First-principles data

HSE gives BiTaBr2F6 in C2 a calculated least direct gap of 4.19 eV.